First-principles data

r2SCAN ΔSCF on HSE06 geometries predicts that an N atom (bonded to 2 Al at 1.84 to 1.96 Å and 2 Ga at 1.90 to 1.91 Å; 4.6 Å from the defect's centre; 1.3 Å into the Al0.25Ga0.75N from the interface at the N face (000-1) of Al0.25Ga0.75N) at an N vacancy (charge +2; spin moment 1 μB; 5.8 Å into the Al0.25Ga0.75N from the interface at the N face (000-1) of Al0.25Ga0.75N) in a stack of Si3N4 on the polar faces of Al0.25Ga0.75N (remark: atoms' shifts narrowly missed their lab check; one small model of the interface; the mean of any spin-split line) has a shift in the nitrogen 1s core-electron binding energy from its mean inside the pristine Al0.25Ga0.75N of 0.38 eV.

one-shot HSE06 on r2SCAN+rVV10 orbitals and geometries gives a free-standing (111) film of 6 cation layers cut from polar orthorhombic (Pca21) HfO2 (polar axis c, with 1 × (OH⁻ added on the positive face and H⁺ added on the negative face), doped with 1 La for Hf and 1 interstitial H per 45 Å² cell, dopants in the outermost cation layer at the polarization's negative face) (remark: not checked against measurements; sensitive to the arrangement of H; the k-mesh can miss a band edge) an ionization energy (IE) of the surface toward which the polarization points of 7.29 eV, an IP (P⁻ surface) of 5.81 eV, an electron affinity of the positive polar surface of 2.20 eV, an electron affinity (EA) on the face with negative polarisation charge of 0.72 eV and a calculated bandgap (counting any surface states) of 5.1 eV.

r2SCAN+rVV10 gives perovskite SrHfO3:La,Li (1 La_Sr + 1 Li_Sr per 8 f.u.) (most stable configuration found, stress-free, Pm symmetry) (remark: not checked against measurements) an average distance from Sr to its bonded neighbors of 2.658 Å, a shortest Sr bond length of 2.472 Å, an ECoN(Sr) of 8, a maximum Sr displacement from the ideal position of 0.24 Å, an average distance from La to its bonded neighbors of 2.567 Å and a shortest La bond length of 2.424 Å.

r2SCAN predicts that an O atom (bonded to 3 In and 1 Zn; 2.67 Å from the defect) at an O vacancy with one H 3.4 Å away (charge -1; as H on metal; the missing O was bonded to 1 In, 1 Ga and 2 Zn; the metals nearest to the vacant site are In at 1.4 Å, In at 2.1 Å, In at 2.1 Å, Zn at 3.0 Å and Ga at 3.4 Å) in amorphous In-Ga-Zn-O (In:Ga:Zn = 4:2:3) (remark: not checked against measurements; a learned potential made the glass; metals trap two of the electrons, and in HSE06 such forms are almost never as stable as charge +1; without the cell's charged background, about 0.2 eV higher per unit of positive charge; with the core hole its sign may differ) has an O 1s binding energy shift in the initial-state approximation, relative to the O mean in the pristine film of -0.26 eV and an initial-state O 1s core-level binding energy shift relative to the same atom in the defect-free structure of 0.09 eV.

HSE06 ΔSCF predicts that a Si atom (bonded to 1 O at 1.68 Å and 3 Si at 2.33 to 2.44 Å; bonded to the added O; 0.9 Å into the Si from the interface) at a Si dangling bond (backed by three Si, a model of the Pb1 centre) with added O (charge +1; 0.5 Å into the Si from the interface) in a stack of Si(001)–Si4O5N2 interface (remark: atoms' shifts narrowly missed their lab check; one small model of the interface; the frozen core made Si's shifts 12% too large in test molecules) has a Si 2p CLS vs. the average BE inside defect-free Si of 1.50 eV.

LAK on r2SCAN geometries gives an O atom (bonded to 2 In and 1 Ga; 3.62 Å from the defect) at interstitial H (charge +1; as a hydroxyl; nearest metals In at 2.7 Å, In at 2.7 Å, In at 2.8 Å, Ga at 3.1 Å and In at 3.5 Å) in non-crystalline In-Ga oxide of metal composition In:Ga = 3:1 (remark: such values missed their lab check; a learned potential made the glass) a ¹⁷O quadrupolar coupling constant C_Q of 4.35 MHz.

LAK with a full core hole on r2SCAN geometries predicts that an O atom (neighbours In at 2.02 Å (which has 5 O), In at 2.06 Å (6 O), In at 2.12 Å (6 O)) in amorphous In-Ga-Zn oxide (In:Ga:Zn = 2:1:1) (defect-free, quenched sample 6, 1 eV broadening, energy scale calibrated to ZnO's measured peak) (remark: not checked against measurements; a learned potential made the glass) has an oxygen K-edge photoabsorption cross section at peak 1 of 3 of 0.86 Mb, a peak absorption cross section at the oxygen K edge (2nd peak out of 3) of 0.86 Mb and a maximum cross-section of the 3rd of 3 peaks in the O K-edge absorption spectrum of 0.44 Mb.

DD-RSH-CAM predicts that Na_{i} in luzonite Ga0.75Al0.25As (ordered phase of the alloy) (remark: a lower state may be missing; this method missed its lab check) has a highest stable defect charge state of 1 e and a lowest stable charge state of 0.00 e.

HSE06 on r2SCAN geometries predicts that Cu_Al at the Sb core of the 30° Shockley partial dislocation in AlSb in F-43m, cubic (Burgers vector 1/6⟨112⟩, line along ⟨110⟩, glide plane (111), core structure: glide set, with its core atoms paired along the line, one defect per 17.5 Å of line) (remark: the same calculation in r2SCAN missed its lab check in Si) has an Eb to the dislocation (q = 0, Eb > 0 attractive) of 0.90 eV.

DD-PBE0 on HSE06 geometries predicts that Co on Si's site in Si2N2O in Cmc21 (charge -1, spin 2, about C1 symmetry, nucleus: Si with 1 O at 1.63 Å and 3 N at 1.68 to 1.74 Å, 2.96 Å from the atom with the most spin) (remark: the isotropic part lacks core polarization) has a ²⁹Si a_iso of -0.98 MHz and an axial component b of the ²⁹Si hyperfine tensor (A∥ = a + 2b) of -0.44 MHz.

rev-vdW-DF2 predicts that N-terminated ε-TaN(10-11) with one Ta atom 3.3 Å below the surface replaced by Ag (remark: this method missed its lab check on pure metals) has a substitution energy E_sub (Ag on the Ta site, elemental solid reference states) of 4.72 eV.

RPBE//rev-vdW-DF2 gives the elementary step NbI5(ads) + H(ads) → NbI4(ads) + HI(ads) on Si-terminated NbSi2(10-12) at a precoverage of 9.8 H nm⁻² (supercell area of 1.53 nm²) (remark: the surface itself rearranges; the layer rearranges into a higher form than its reference, and a lower one may exist; the barrier may be too high, as the path starts above the reactants' lowest state) an activation energy relative to the separately adsorbed reactants of 1.58 eV.

r2SCAN on r2SCAN+rVV10 geometries gives an m-ZrO2 (101) slab in vacuum (P21/c, 8 cation layers) (2 H2O adsorbed on each surface per 42 Å² cell) (remark: not checked against measurements) an energy with respect to the bulk monoclinic (P21/c) phase and isolated H2O at 0 K of 98.1 meV per cation.

LAK on r2SCAN geometries predicts that Si3Ge (P-4m2) with Tl on 6.25% of the Ge sites (7.5×10²⁰ cm⁻³) (ordered alloy, periodic array of neutral dopants, at the undoped r2SCAN lattice, no spin-orbit coupling) (remark: not checked against measurements) has a hole Fermi energy measured down from the top of the valence band of 0.239 eV and a conduction band edge energy measured from the Fermi level of 0.988 eV.

RPBE gives MgAl2O4 in Fd-3m, cubic (spinel-type structure, tensile loading in the [100] direction, remaining stresses relaxed to zero) (remark: the same calculation in r2SCAN missed its lab check; in r2SCAN an instability sets in before the peak) a tensile σ_ideal (first true-stress peak) of 19.4 GPa.

r2SCAN predicts that solute Pt atoms in Re in P63/mmc, hexagonal (remark: this method missed its lab check on differences between solutes) has an equilibrium activation enthalpy of vacancy-assisted diffusion, with its most stable site as the zero of energy of 5.41 eV.

HSE06 predicts that V_{Zr} in zircon-type ZrSiO4 (charge -1, spin 1/2, about C1 symmetry, nucleus: O with 1 Si at 1.61 Å and 2 Zr at 2.14 to 2.29 Å, 2.75 Å from the atom with the most spin) (remark: this charge is never the stable one; the state is in doubt) has an isotropic ¹⁷O HFCC of -1.17 MHz, an electron–nuclear dipolar coupling constant T for ¹⁷O (A∥ = A_iso + 2T) of -4.12 MHz, an electric quadrupole interaction constant eQV_zz/h of O-17 of -2.82 MHz, a η_EFG of 0.82, a Voronoi spin population of the atom of 0.021 electrons and an atomic p spin population ρp (PAW sphere) of 0.019 electrons.

HSE06//r2SCAN+rVV10 predicts that the removal of one surface atom as GeH3(g) on H-saturated Ge(110) (one H bonded to each top Ge atom) after 1.5 HCl per nm² have been adsorbed (1.36 nm² supercell) (remark: not checked against measurements; a rebuilt layer, which a real surface needn't reach; an upper bound) has a lowest removal energy found among the sites, with any ligands supplied by the surface of 2.56 eV.

DD-PBE0 + transition-state theory with r2SCAN prefactors predicts that interstitial H in amorphous Ga2O3 (180-atom sample no. 3) (remark: a learned potential made the glass; the activation energy is too high, to judge by measurements) has an Ea from an Arrhenius fit of the defect diffusivity over 100–400 °C, charge state +1 of 0.95 eV and a log10 of the diffusion prefactor in cm²/s (charge +1, 100 to 400 °C) of -2.3.

rev-vdW-DF2 gives *AlHF → *AlH + *F on the Al/Ru-terminated RuAl(110) facet (remark: this method puts whole depositions too far uphill) a ΔrE for separately adsorbed species of 1.36 eV.

PBEsol on HSE06 geometries predicts that the Y_{Hf}–La_{Hf} center in monoclinic HfO2 (charge -1, spin 1/2, about C1 symmetry, nucleus: Y with 7 O at 2.15 to 2.46 Å, part of the defect, 2.17 Å from the atom with the most spin) (remark: this charge is never the stable one; the isotropic part lacks core polarization) has an A_iso(⁸⁹Y) of 5.20 MHz and a ⁸⁹Y dipolar hyperfine coupling constant T (A∥ = A_iso + 2T) of -0.60 MHz.

RPBE//rev-vdW-DF2 gives AlH2(N(CH3)3)* → AlH(N(CH3)3)* + H* on Al-terminated Ni2Al3(10-11) a forward activation barrier from the adsorbed reactant of 0.32 eV.

HISS gives a regular Si-Si bond with added H and F near the interface of SiO2 on Si0.75Ge0.25(001) strained to Si (1.6 angstroms inside the Si0.75Ge0.25 from interface 1) (remark: one site in one model; not checked against measurements) a fixed-charge (q = +1) binding energy relative to free H and F atoms, positive if bound of 7.57 eV.

r2SCAN + T-matrix and Boltzmann transport predicts that Sr_{Si} in beta-Si3N4 in P63/m, hexagonal (Sr relaxed into a vacancy–Sr_i-like complex with q = -2, phonon–electron scattering omitted, directional avg.) (remark: this method missed its lab check on dopants that give free carriers; the defect's scattering is probably a little low; rough, as it's largely extrapolated to long waves; this method makes the pure crystal's conductivity far too high) has a lattice thermal conductivity at 300 K for a defect concentration of 1 × 10²¹ cm⁻³ of 21.3 W m⁻¹ K⁻¹.